Q: What does revTPSS give for Fe2KSe2 (space group I4/mmm)?
A: The cell volume per atom is 20 Å³ per atom.

Task: estimate the SOGGA result for TiAlS3 (space group Pnma).
Answer: density of states within about 0.4 eV of the Fermi energy 0.519 states/eV per atom, spin polarisation near the Fermi level 86.37 % and largest on-site spin moment 0.845 Bohr magnetons

Task: estimate the PET-OMat-S (machine-learned potential) result for Ga2Al2NP3 (space group Cm) (+1% biaxial strain in the (100) plane).
Answer: cell volume per atom 18 Å³ per atom

Task: estimate the MS-B86bl result for ordered ZrS0.5Se1.25Te0.25 (space group P3m1) (-0.75% biaxial strain in the (0001) plane).
Answer: density of states within about 0.4 eV of the Fermi energy 0.197 states/eV per atom

Task: estimate the MACE-MPA-0 (machine-learned potential) result for Al6 Co1 Ni1 (space group P-6m2).
Answer: VRH shear modulus G 35.28 GPa, Young's modulus E in the Hill approximation 96.91 GPa, single-crystal elastic constant C11 175.3 GPa, single-crystal elastic constant C12 150.5 GPa, single-crystal elastic constant C13 52.28 GPa and single-crystal elastic constant C33 288.5 GPa

Task: estimate the HSE06 result for Al4 Cu5 Pt1 (space group P3m1) (-3.6% biaxial strain in the (0001) plane).
Answer: calculated bandgap 0.0 eV

Q: What does vdW-DF-cx give for ordered Zr0.5Ti0.5Se2 (space group P2/m) (-1% biaxial strain in the (001) plane)?
A: The density of states within about 0.2 eV of the Fermi energy is 0.207 states/eV per atom.

Task: estimate the PBEsol result for ordered Zr0.5Ti0.5S (space group Pmma).
Answer: cell volume per atom 16 Å³ per atom